Calculated properties

C₆H₃₈B₂MgN₁₈ (R-3, no. 148); r2SCAN+SOC; r2SCAN band gap with spin-orbit coupling: 5.35 eV